Calculated properties

## Si0.5Ge0.5(100)-(2×1):F (one F per dimer atom), etch step F2(g) → F (on a further Si) + F (on the site's own Si and its neighbour Ge), with the surface's Si-Ge parted (the first reaction of F2 near the Si-Si back bond of (*Ge)(*GeF)(*Si)SiF), at a site with one Si that starts bonded to F at 1.59, Si at 2.35, Ge at 2.39 and Ge at 2.47 Å, 1.22 nm² cell
transition-state theory on HSE06-D3(BJ)//r²SCAN+rVV10 results
remark: r2SCAN+rVV10 missed its lab check on barriers; another bond may react more easily; one random arrangement of the alloy; the saddle may be that of another motion
log10 of the rate of crossing the barrier in s⁻¹ (from the gas at 1 Torr, per free site, 25 °C): 3.6
log10 of the rate of crossing the barrier in s⁻¹ (from the gas at 1 Torr, per free site, 250 °C): 3.7
log10 of the rate of crossing the barrier in s⁻¹ (from the gas at 1 Torr, per free site, 600 °C): 3.9